Calculated properties

BiTi2Sc2Sb (I4mm) / PBEsol / theoretical E_gap: 0.00 eV
CsGaCl3 (Fm-3m) / r2SCAN / calculated density: 3.540 g/cc / mean nearest-neighbour distance: 2.704 angstrom / cell length a: 10.51 angstrom / minimum pair distance r_min around Ga sites: 2.391 angstrom
Sn4Ni4Y3 (Immm) / HSE06 / theoretical E_gap: 0.00 eV
InCuCo4 (F-43m) / LDA (VWN) / mean density of states in a window of roughly ±0.2 eV centred on EF: 1.482 states/eV per atom / spin polarization near EF: -61.74 % / maximum atom-resolved spin moment: 1.452 μ_B